Sn2Hg4Se3Te3 [Cm]; PBEsol; average distance from the Hg site to the atoms in its nearest-neighbour shell 2.953 Å